First-principles data

formula	space group	lab value	method	calculated band-gap energy [eV]
calcium orthovanadate	C2/m, No. 12	Ca3V2O8 (R3c): optical gap 3.5 eV (fundamental absorption boundary, optical absorption)	TASK	4.30